DFT results

| crystal | case | functional | remark | VBM depth below vacuum [eV] |
|---|---|---|---|---|
| PbBr2 | 2D sheet | PBEsol | - | 7.03 |
| GeSe | sheet, two layers, turned 180°, Ge over a hollow | PBE+SOC | doubtful | 5.38 |
| GaSe | 2D sheet, bilayer, one layer rotated by 180°, Se directly above Se | PBEsol+D3(BJ) | - | 5.54 |
| ordered GaTe0.5Se0.5 | 2D sheet, bilayer, one layer rotated by 180°, Te at the hollow site | HSE06@PBE | doubtful | 5.84 |
| HgGeSe2 | 2D sheet | HSE06 | doubtful | 5.93 |
| Hf2N2IBr | 2D sheet, bilayer, one layer rotated by 180°, I directly above N | PBE+D3(BJ) | doubtful | 5.34 |
| MnBi2Te4 | sheet, two layers, parallel, Te over a deeper Te | r²SCAN+rVV10 | - | 4.71 |
| MoSe2 | sheet, two layers, turned 180°, Se over Mo | LDA | - | 5.30 |
| MoSSe | 2D sheet, bilayer, parallel stacking, S over Se | LDA | doubtful | 4.91 |
| MoSTe | sheet, two layers, turned 180°, S over Mo | PBE+D3(BJ) | doubtful | 3.33 |
| MoS2 | 2D sheet, bilayer, one layer rotated by 180°, S at the hollow site | rev-vdW-DF2 | - | 5.63 |
| MoSeTe | 2D sheet | LDA | doubtful | 5.75 |
| WO2 | 2D sheet, bilayer, one layer rotated by 180°, O directly above O | rev-vdW-DF2 | - | 6.52 |
| ZrSSe | 2D sheet, bilayer, one layer rotated by 180°, Se directly above S | PBE+D3(BJ) | doubtful | 5.67 |
| BiSbSe3 | 2D sheet, bilayer, parallel stacking, Se over Sb | PBE+D3(BJ) | doubtful | 5.36 |
| Al2SeS | sheet, two layers, parallel, Se over S | r²SCAN+D3(BJ) | - | 6.08 |
| BiSbSeTe2 | 2D sheet, bilayer, one layer rotated by 180°, Te directly above Sb | r²SCAN+rVV10 | doubtful | 5.02 |
| ordered InSe0.5S0.5 | 2D sheet, bilayer, one layer rotated by 180°, Se directly above S | LDA | doubtful | 6.34 |
| Sb2Te3 | 2D sheet, bilayer, one layer rotated by 180°, Te directly above Te | r2SCAN | - | 4.85 |
| InGaS2 | sheet, two layers, parallel, S over S | PBE+rVV10L | doubtful | 6.45 |
| HfSe2 | 2D sheet | r2SCAN | - | 5.81 |
| HfS2 | 2D sheet, bilayer, one layer rotated by 180°, S directly above Hf | LDA | doubtful | 6.39 |
| SnS2 | 2D sheet, bilayer, 180° twist, S above subsurface S | LDA | - | 6.88 |
| WSSe | 2D sheet | PBE+D3(BJ) | doubtful | 5.02 |
| CdCl2 | sheet, two layers, turned 180°, Cl over Cd | PBE+D3(BJ) | - | 7.97 |
| InGaSe2 | sheet | PBE+D3 | doubtful | 6.00 |
| BiSbTe3 | sheet | r²SCAN+D4 | doubtful | 5.21 |
| Bi2S3 | sheet, two layers, turned 180°, S over Bi | LDA | - | 6.34 |
| NiClBr | 2D sheet, bilayer, one layer rotated by 180°, Cl directly above Br | MS2 | doubtful | 6.08 |
| Sb2Se2Te | sheet, two layers, parallel, Se over Te | PBE+D3(BJ) | doubtful | 4.46 |
| ZrS2 | sheet, two layers, parallel, S over a deeper S | LDA | - | 6.72 |
| WS2 | sheet | PBE | - | 5.70 |